Simulation summary

CCHCH2CCCH2CH2CHO on Ru(0001) by rev-vdW-DF2 => nearest-neighbour C_ads–Ru_surf distance 1.95 Å, nearest-neighbour O_ads–Ru_surf distance 2.14 Å, longest intra-adsorbate C-C bond length 1.53 Å, C–O bond distance in the adsorbate 1.41 Å